{"formula": "Ag4CuIn3", "sg": "P3m1", "xc": "DFT (PBEsol)", "density of states within about 0.4 eV of the Fermi level [states/eV per atom]": 0.287}